According to scalar-relativistic CCSD(T), an isolated pair of neutral Lu and Ir atoms (lowest electronic state found, head-on collision, by centre-of-mass energy) (remark: not checked against measurements; lacks spin-orbit coupling, which matters here; less sure, as one determinant describes the pair poorly) has a minimum internuclear distance at a collision energy of 10 eV of 1.572 Å, a minimum internuclear distance at a collision energy of 30 eV of 1.412 Å and a minimum internuclear distance at a collision energy of 100 eV of 1.191 Å.
According to PBEsol ΔSCF on r²SCAN+rVV10 geometries, a C atom (in C12H31MoN4; bonded to 3 H and C; C-C 1.53 Å; one of 3 alike) of the adsorbed product of the step O-H* + Mo(NtBu)2(NMe2)2 → O-Mo(NtBu)(NHtBu)(NMe2)2* on α-cristobalite SiO2(101) with 4.9 single silanols per nm² (coverage 0.61 per nm²) (remark: not checked against measurements; the product may have lower forms) has a core-level C 1s binding-energy shift (relative to C bonded to 3 H and C in gaseous Mo(NtBu)2(NMe2)2) of 0.05 eV.
According to PBEsol + Boltzmann transport with a constant mean free path, MgPd2 (Pnma, #62) (r2SCAN-relaxed structure, b < a < c) (remark: the same calculation in r2SCAN missed its lab check; so anisotropic that a polycrystal's value can lie far from the mean) has a 1/(e·abs(mean RH)) at 295 K of 1.91 ×10²² cm⁻³ and a 295 K Hall mobility per nm of MFP of 1.78 cm² V⁻¹ s⁻¹.
According to HSE06 + a hydrogenic model with r²SCAN's band mass, an O dopant on an As site (O_As) in InAs (remark: spin-orbit coupling matters here, and is left out; this method missed its lab check) has an E(+/0) - E_VBM of 0.43 eV and an E_CBM - E(+/0) of 0.00 eV.
At the PBE0-D3(BJ)//ωB97X-D3(BJ) level, the reactant complex of the gas-phase silylation Ni(acac)2 + Si2H6 → Ni(SiH3)(acac) + SiH3OC(CH3)(CHC(CH3)(O)) (triplet; acac: acetylacetonate) (remark: not checked against measurements; a ground state's spin is unsure) shows a H_rel (298 K, separated reactants as zero) of -22.3 kJ/mol.
According to r²SCAN-D4//ωB97X-D3(BJ), the gas-phase dissociative electron attachment e⁻ + HfCp2Cl → HfCp2 + Cl⁻ (remark: not checked against measurements; a ground state's spin is unsure) has a thermodynamic energy threshold E_thr at 0 K of 1.85 eV.
At the RPA@PBEsol//r²SCAN+rVV10 level, HCl adsorbed on hydroxylated α-Al2O3(0001), with 15.3 bridging OH per nm² (coverage 0.73 per nm², intact) (remark: not checked against measurements; at best metastable, as a reacted form is lower in r2SCAN+rVV10) shows an adsorption energy (negative if bound) of -0.25 eV.
According to LAK on r²SCAN geometries, a Ga atom (neighbours O at 1.79, 1.82, 1.86 and 1.89 Å; nearest metal Zn at 2.78 Å; 2.76 Å from the defect) at interstitial H (charge 0; as H on metal; nearest metals Zn at 1.8 Å, Ga at 2.8 Å, Zn at 2.9 Å, Zn at 3.0 Å and Zn at 3.2 Å) in amorphous multicomponent oxide with In, Ga and Zn cations in a mole ratio of 1:3:6 (remark: a learned potential made the glass; the structure isn't a minimum in HSE06; the isotropic part lacks core polarization; this form is never the stable one in HSE06) has an a_iso for ⁶⁹Ga of -23.2 MHz, a principal ⁶⁹Ga hyperfine coupling constant of smallest magnitude of -22.4 MHz, a ⁶⁹Ga hyperfine tensor eigenvalue of second-largest magnitude of -23.2 MHz and a largest-magnitude principal value of the ⁶⁹Ga hyperfine tensor of -23.9 MHz.